InSn₂Ti₆ (P6̄2m) / PBEsol / volume per atom: 18.5 Å³/atom
Al₄Pt₂Rh (R3̄m) / PBEsol / volume per atom: 15.0 Å³/atom